Simulation summary

crystal  symmetry  case  method  remark  result
Pb8S3SeTe4  R-3m, #166  neutral Te vacancy defect (site 2 of 2), 32-atom cell  DFT (LDA)  -  net spin moment of the cell 0.000 μB; largest spin moment on one atom 0.000 μB
orthorhombic MgSiN2  Pna2_1, #33  Co on the Mg site, 1 in 8  DFT-PBEsol  -  net spin moment of the cell 3 μB; largest spin moment on one atom 2.270 μB
FeSi-type PtAl  -  Mo on the Al site, 1 in 16  DFT (r2SCAN)  doubtful  net spin moment of the cell 1.701 μB
SrBi2Al2O7  R32, #155  Pb on the Bi site, 1 in 8  DFT (LDA)  -  net spin moment of the cell 1 μB; largest spin moment on one atom 0.252 μB
Cd2OSe  I-42d, #122  Ag on the Cd site, 1 in 16  LDA+U  -  net spin moment of the cell 0.934 μB; largest spin moment on one atom 0.222 μB
Sr3SiO5  P4/ncc, #130  Ir on the Sr site (6-fold site), 1 in 12  BLYP  -  net spin moment of the cell 1 μB; largest spin moment on one atom 0.659 μB
Pb3Zr2TiO9  Cm, #8  Bi on the Zr site, 1 in 6  DFT-PBEsol  -  net spin moment of the cell 1 μB; largest spin moment on one atom 0.159 μB
wurtzite ZnTe  P6_3mc, #186  Sc on the Zn site, 1 in 18  DFT (r2SCAN)  doubtful: the moment doesn't fit the electron count, so bands are partly filled on this k-mesh  net spin moment of the cell 0.750 μB; largest spin moment on one atom 0.462 μB
Ag2CdSiS3Se  Cm, #8  Sb on the Se site, 1 in 4  DFT-PBEsol  doubtful  net spin moment of the cell 0.500 μB; largest spin moment on one atom 0.109 μB
AuI  Fddd, #70  Ni on the Au site, 1 in 16  DFT (r2SCAN)  -  net spin moment of the cell 1 μB; largest spin moment on one atom 0.928 μB
beta-SeO2  Pmc21  As substituting for Se (site 1 of 2), 1 in 8  MS-B86bl  -  net spin moment of the cell 1 μB; largest spin moment on one atom 0.248 μB
InAlP2  Pm, #6  Pb on the In site (site 3 of 3), 1 in 6  DFT-PBEsol  doubtful  net spin moment of the cell 0.099 μB; largest spin moment on one atom 0.015 μB
Ba2ZrGeO6  Fm-3m, #225  Ga on the Ge site, 1 in 4  TM  doubtful  net spin moment of the cell 0.319 μB; largest spin moment on one atom 0.025 μB
Na2HSI  P2_1/m, #11  neutral I vacancy defect, 40-atom cell  DFT (LDA)  doubtful: the moment doesn't fit the electron count, so bands are partly filled on this k-mesh  net spin moment of the cell 0.887 μB; largest spin moment on one atom 0.012 μB
In4Al3P5Sb2  Cm  neutral Al vacancy (site 3 of 3), 42-atom cell  optPBE-vdW  doubtful  net spin moment of the cell 0.450 μB; largest spin moment on one atom 0.044 μB
K2HN3C3O3  Cmcm, #63  neutral H self-interstitial, 24-atom cell  DFT (r2SCAN)  -  net spin moment of the cell 1 μB; largest spin moment on one atom 0.319 μB
Pt7Sn  Fm-3m, #225  Ni on the Pt site (next to 12 Pt), 1 in 28  hybrid DFT (HSE06)  doubtful  net spin moment of the cell 7.244 μB
TiO2-II  Pbcn, #60  Ag on the Ti site, 25% Ag  rSCAN  -  net spin moment of the cell 0.941 μB; largest spin moment on one atom 0.306 μB
Ga4GeSiO10  P-1, #2  neutral Ga vacancy defect (site 1 of 2), 32-atom cell  DFT (r2SCAN)  -  net spin moment of the cell 3 μB; largest spin moment on one atom 0.650 μB
YMnC2  P63/mmc  neutral C vacancy, 32-atom cell  hybrid DFT (HSE06)  doubtful  net spin moment of the cell 25.85 μB
MgZrIrCo  F-43m, #216  Pt on the Co site, 1 in 8  HSEsol  doubtful  net spin moment of the cell 1.802 μB
Zn2Si33C35  R3, #146  far pair  DFT-PBEsol  doubtful: the moment doesn't fit the electron count, so bands are partly filled on this k-mesh  net spin moment of the cell 0.657 μB; largest spin moment on one atom 0.095 μB
Nb2O5  P-1, #2  Ru on the Nb site, 1 in 8  r2SCAN+D3(BJ)  -  net spin moment of the cell 3 μB; largest spin moment on one atom 1.417 μB
KMgCuS2  P2/c, #13  neutral Cu vacancy defect, 40-atom cell  r2SCAN+D3(BJ)  -  net spin moment of the cell 1 μB; largest spin moment on one atom 0.353 μB
KNa2VO4  I-42m, #121  Hg on the Na site, 1 in 8  DFT-PBEsol  -  net spin moment of the cell 1 μB; largest spin moment on one atom 0.229 μB
YZnGeN3  Cc, #9  In on the Ge site, 1 in 6  DFT (r2SCAN)  -  net spin moment of the cell 1 μB; largest spin moment on one atom 0.354 μB
Sc2InGaN4  Pmmm, #47  neutral Sc vacancy defect, 32-atom cell  DFT (r2SCAN)  doubtful: the moment doesn't fit the electron count, so bands are partly filled on this k-mesh  net spin moment of the cell 2.831 μB; largest spin moment on one atom 0.332 μB
LiLa2FeO6  R-3, #148  Pt on the Li site, 1 in 4  BLYP+U  not the ground state  net spin moment of the cell 15 μB; largest spin moment on one atom 3.643 μB
InScN2  Pmc21  neutral In vacancy, 32-atom cell  DFT-PBEsol  -  net spin moment of the cell 3.001 μB; largest spin moment on one atom 0.422 μB
Ba6Ni5O15  R32, #155  neutral Ni vacancy defect (site 1 of 3), 26-atom cell  PBEsol+U  -  net spin moment of the cell 2 μB; largest spin moment on one atom 0.337 μB
arsenopyrite-type IrN2  -  Cr on the Ir site, 1 in 16  DFT (r2SCAN)  doubtful: the moment doesn't fit the electron count, so bands are partly filled on this k-mesh  net spin moment of the cell 2.705 μB; largest spin moment on one atom 2.304 μB
rocksalt PbTe  Fm-3m, #225  Er on the Pb site, 1 in 16  HLE16  doubtful  net spin moment of the cell 2 μB; largest spin moment on one atom 1.937 μB